DFT results

PBEsol run on D022 NbAl3 (I4/mmm), neutral Nb vacancy, 36-atom cell, Nb-rich finished: formation energy E_f = 2.64 eV
PBEsol run on calcium indium gallium nitride (Ca2InGaN2) (P4mm, tetragonal), neutral H_i defect, 24-atom supercell, referenced to the pure elements finished: formation energy E_f = -0.42 eV
HSE06 run on ordered Mg1.5Zn0.5Au (P4/mmm, tetragonal), neutral V_Mg defect (next to 4 Au, 6 Mg and 4 Zn), 24-atom supercell, referenced to the pure elements (remark: doubtful: it includes the strain energy of another functional's geometry) finished: formation energy E_f = 1.05 eV
HSE06 run on cesium magnesium cadmium arsenide (CsMg2Cd2As3) (P4mm, tetragonal), neutral V_Cd defect, 32-atom supercell, referenced to the pure elements (remark: doubtful: it includes the strain energy of another functional's geometry) finished: formation energy E_f = 2.23 eV
r2SCAN run on Ge3Si2 (I41/amd), neutral Ge interstitial, 30-atom cell, Ge-rich finished: formation energy E_f = 4.05 eV
PBEsol run on intermetallic TiNbSn4 (I4/mcm, tetragonal), neutral Nb_Sn defect, 24-atom supercell, referenced to the pure elements finished: formation energy E_f = 1.42 eV
rev-vdW-DF2 run on Pb3Cd3S5Se (P1, triclinic), neutral S_Pb defect (site 2 of 3), 24-atom supercell, referenced to the pure elements (remark: doubtful: it includes the strain energy of another functional's geometry) finished: formation energy E_f = 1.84 eV
LDA run on InGa4NAs4 (Cm), neutral In-on-Ga antisite (site 1 of 4), 30-atom cell, from the pure elements (remark: doubtful: it includes the strain energy of another functional's geometry) finished: formation energy E_f = 0.46 eV